Calculated properties

| Formula | Symmetry | System | Theory | Remark | Result |
|---|---|---|---|---|---|
| Ba2AuSn3 | Fmmm | Al substituting for Sn (site 1 of 2), 1 in 12 | PBEsol | - | N(E) within ~0.4 eV of EF 0.441 states/eV per atom |
| MnAu5Al | P4/mmm | neutral Mn vacancy, 28-atom cell, from the pure elements | SevenNet-0 (machine-learned potential) | - | formation energy 0.22 eV |
| (112̄0)-oriented SrPtWO₆ surface | P312, no. 149 | 7.9 Å thick film | PBEsol | doubtful: the gap is so narrow that the bands may be crossed or inverted | theoretical Eg (direct) 0.027 eV |
| (100)-oriented Mg₃Pt₇ surface | C2/m, no. 12 | 13.9 Å thick film | r2SCAN | - | N(E) within ~0.2 eV of EF 0.605 states/eV per atom |
| ordered Hf₀.₂₅Zr₀.₅Ti₀.₂₅S₂ | Pm, no. 6 | two-dimensional crystal, N = 2 layers | MGGAC | - | IP 6.99 eV |
| (100)-oriented Cu₃Ge surface | I4/mmm, no. 139 | 7.3 Å thick film | HISS | doubtful: it includes the strain energy of another functional's geometry | surface energy γ 1.20 J/m² |
| NiCuSn2 | Pmma | neutral Cu vacancy, 32-atom cell, from the pure elements | r2SCAN+rVV10 | - | formation energy 0.74 eV |
| Po₃Se | Im3̄m, no. 229 | - | r2SCAN | - | D_calc 8.756 g/cm^3; average nearest-neighbor distance 3.223 angstrom; length of lattice vector a 6.445 angstrom; average distance d_avg from Po to the 6 nearest atoms 3.223 angstrom; average distance d_avg from Se to the 6 nearest atoms 3.223 angstrom |
| SrPdNiAl5 | Imm2 | (100) surface, 10.1 Å film | HSE06 | - | N(E) within ~0.2 eV of EF 0.435 states/eV per atom |
| Ta₃W₄N₇ | P6̄m2, no. 187 | - | r2SCAN | - | ΔHf -0.64 eV atom⁻¹ |
| NiNb₂S₆ | C2/m, no. 12 | two-dimensional crystal, layer count 1 | HSE06 | - | theoretical VBM–CBM gap 0.00 eV |
| MgPt9Al2 | P4/mmm | neutral Mg-on-Pt antisite (site 2 of 4), 48-atom cell | r2SCAN | - | average outward displacement of the defect's nearest neighbors 0.007 angstrom; largest atomic shift in the host crystal 0.117 angstrom |